Computed values

With r²SCAN+rVV10, for the best-conducting or the mean polarisation, we obtain for KNa2Li2Bi4 (I4/mmm, #139) an energy of the lowest plasmon for the best-conducting or the mean polarisation of 10.91 eV.

With r²SCAN+rVV10, for the best-conducting or the mean polarisation, we obtain for ZrReRuAl (F-43m) an energy of the lowest plasmon for the best-conducting or the mean polarisation of 18.83 eV.